Simulation summary

| compound | space group | system | functional | remark | formation energy [eV] |
|---|---|---|---|---|---|
| ordered Ge0.7Si0.3 | R3m | neutral Vac_Ge (site 5 of 7), supercell size: 30 atoms, chemical potential limit: Si-rich | r²SCAN+rVV10 | doubtful: it includes the strain energy of another functional's geometry | 3.30 |
| Zn2SiO4 | I-42d | neutral Zn vacancy, 28-atom cell, from the pure elements | AM05 | doubtful: it includes the strain energy of another functional's geometry | 6.47 |